4H-silicon carbide (P6₃mc, No. 186), carbon-site fluorine, 4H polytype, hexagonal (h) C site, charge -1, F relaxed off the site; HSE (remark: from a small supercell, whose images affect the defect strongly); minimum fluorine–silicon separation within the combined coordination environment of F and its starting site 1.64 Å; k_stretch(F–Si) for the Si closest to F among those adjacent to it or to its initial site 17.9 eV/Å²; fluorine–silicon separation (2nd closest Si atom neighbouring F or its initial position) 2.33 Å; k_stretch(F–Si) for the 2nd nearest Si neighbouring F or its starting site -0.9 eV/Å²; fluorine–silicon separation (3rd closest Si atom neighbouring F or its initial position) 2.41 Å; F–Si bond-stretching force constant (3rd closest Si atom among the neighbours of F and of its original site) 0.6 eV/Å²